Computed values

PtCo2Ge2 (P4/mbm) / rSCAN / theoretical band gap 0.00 eV